{"compound": "SnZn3Co4", "space_group": "I4/mmm", "system": "in the unit cell of Rh4Zn3Sn", "method": "r2SCAN", "avg. NN distance rNN [Å]": 2.595, "⟨dNN⟩ (Co site, 14-fold coordination) [Å]": 2.810}
{"compound": "Cu2Rb2Cs2PAs", "space_group": "Pm", "method": "PBEsol", "harmonic average of the effective mass of holes over crystal directions [m_e]": 1.110}
{"compound": "Mo3Ti5", "space_group": "P4/mmm", "system": "-2.25% [001] uniaxial strain, lateral dimensions fixed", "method": "HSE06", "electronic density of states near the Fermi level (within about 0.2 eV) [states/eV per atom]": 0.943}
{"compound": "Al2Ta2Ti", "space_group": "P4/mbm", "system": "in the unit cell of TiMo2Al2", "method": "PBEsol+DMFT", "maximum dynamically screened moment of a d shell in the paramagnetic state [μB]": 0.125, "instantaneous d-shell moment (maximum over sites) [μB]": 1.595, "ratio of the quasiparticle effective mass to the band mass": 1.058}